First-principles data

GGA-PBE predicts that Zr₂Pb₂N₃Br₃ (Pmm2) has a formation energy per atom of -0.51 eV atom⁻¹. GGA-PBEsol predicts that Ba2HfZrO6 (P4/mmm) has a Hill shear modulus of 104.1 GPa, a VRH Young's modulus of 258.8 GPa, an elastic stiffness c11 of 335.4 GPa, an elastic stiffness c12 of 84.52 GPa and an elastic stiffness c13 of 84.43 GPa.